First-principles data

wurtzite GaN in P6_3mc, no. 186, N_i–Fe_Ga pair, net magnetization 3 μB (q = +1), 4 μB (q = 0), metastable geometry for q = +1 | r²SCAN (remark: may be a broken-symmetry spin state; such energies were too low in their lab check) | vertical emission energy if radiative (electron capture at charge +1) 0.86 eV | vertical photoionization energy (electron release from charge 0) 1.91 eV | vertical emission energy if radiative (hole capture at charge 0) 0.45 eV | vertical photoionization energy (hole release from charge +1) 1.50 eV
monoclinic HfO2 in P2_1/c, no. 14, Ti_Hf–Mg_Hf pair, μ_tot(q = -2) = 0 μB, μ_tot(q = -3) = 1 μB | DD-r2SCAN (remark: the pair isn't bound at some charges; such values missed their lab check) | vertical emission energy if radiative (electron capture at charge -2) 0.77 eV | vertical photoionization energy (electron release from charge -3) 2.98 eV